{"formula": "monoclinic DySb3Se4S2", "sg": "P21/m", "xc": "Meep, on r2SCAN with the gap of HSE06", "365 nm extinction ratio as a wire-grid polarizer [dB]": 50.9, "WGP transmission T (λ = 365 nm) [%]": 60}
{"formula": "cubic Ru3HfC", "sg": "Pm-3m", "xc": "Meep, on r2SCAN", "365 nm extinction ratio as a wire-grid polarizer [dB]": 48.5, "WGP transmission T (λ = 365 nm) [%]": 58}
{"formula": "BaNi4O8", "sg": "R-3m", "case": "gap: own, wavelength: 365, period: 100, width: 30, height: 150", "xc": "Meep, on r2SCAN+U", "365 nm extinction ratio as a wire-grid polarizer [dB]": 16.4, "WGP transmission T (λ = 365 nm) [%]": 64}
{"formula": "tetragonal Ir8V3TaSc4Sb8", "sg": "P-4", "xc": "Meep, on r2SCAN with the gap of HSE06", "365 nm extinction ratio as a wire-grid polarizer [dB]": 55.3, "WGP transmission T (λ = 365 nm) [%]": 58}
{"formula": "rhombohedral ordered LuInTe1.5Se0.5", "sg": "R-3m", "case": "gap: own, wavelength: 365, period: 100, width: 30, height: 150", "xc": "Meep, on r2SCAN with the gap of VASP's r2SCAN", "365 nm extinction ratio as a wire-grid polarizer [dB]": 57.0, "WGP transmission T (λ = 365 nm) [%]": 56}
{"formula": "half-Heusler SnPtHf", "xc": "Meep, on r2SCAN with the gap of HSE06", "365 nm extinction ratio as a wire-grid polarizer [dB]": 50.5, "WGP transmission T (λ = 365 nm) [%]": 56}
{"formula": "trigonal Ge3TeSe2", "sg": "P-3m1", "xc": "Meep, on r2SCAN+rVV10", "365 nm extinction ratio as a wire-grid polarizer [dB]": 45.8, "WGP transmission T (λ = 365 nm) [%]": 61}
{"formula": "monoclinic ordered Sb2Te0.5Se2.5", "sg": "P21", "xc": "Meep, on r2SCAN+rVV10 with the gap of HSE06", "365 nm extinction ratio as a wire-grid polarizer [dB]": 53.1, "WGP transmission T (λ = 365 nm) [%]": 59}
{"formula": "orthorhombic Al4La4Ge6Si12O13", "sg": "Immm", "xc": "Meep, on r2SCAN with the gap of HSE06", "365 nm extinction ratio as a wire-grid polarizer [dB]": 21.1, "WGP transmission T (λ = 365 nm) [%]": 66}
{"formula": "rhombohedral NiCoZr2GeSb", "sg": "R3m", "case": "gap: G0W0, wavelength: 365, period: 100, width: 30, height: 150", "xc": "Meep, on r2SCAN with the gap of G₀W₀@r2SCAN", "365 nm extinction ratio as a wire-grid polarizer [dB]": 48.6, "WGP transmission T (λ = 365 nm) [%]": 59}
{"formula": "trigonal PtFe2NaO4", "sg": "P-3m1", "xc": "Meep, on r2SCAN+U", "365 nm extinction ratio as a wire-grid polarizer [dB]": 15.7, "WGP transmission T (λ = 365 nm) [%]": 69}
{"formula": "tetragonal WTaSi4", "sg": "P4/mmm", "xc": "Meep, on r2SCAN", "365 nm extinction ratio as a wire-grid polarizer [dB]": 60.1, "WGP transmission T (λ = 365 nm) [%]": 58}